DFT results

At the DFT (PBEsol) level, Hg₄Mg₂SeTe₅ [Cm, #8] shows an incompressibility of 41 GPa.